Computed values

PBEsol on HSE06 geometries run on rutile SnO2 (P42/mnm), Re on Sn's site, charge +2, spin 1/2, about D2h symmetry, nucleus: Re with 6 O at 1.89 to 1.94 Å, part of the defect and with the most spin finished: Voronoi atomic spin population ρ = 0.662 electrons
r2SCAN run on vanadium-doped R3m InGaZnO4 with a dopant concentration of 1.4×10²¹ cm⁻³ (11.1% of the gallium sites), Ga–Zn layer-segregated crystal, periodically repeated neutral dopant, fixed undoped r2SCAN cell, mirror-only (m) site (remark: not checked against measurements; another form is close in energy, and other methods may prefer it) finished: total spin moment per impurity = 1.93 Bohr magnetons, mean linear eigenstrain of the cell = 0.107 %, strain along the c axis if the cell were allowed to relax = 0.133 %, relative change in lattice parameter perpendicular to c at zero stress = 0.094 %, ratio of linear lattice strain to dopant concentration, ε/N = 0.78 Å^3, calculated Eg(strained) − Eg(unstrained) for the dopant-induced lattice strain alone = -0.013 eV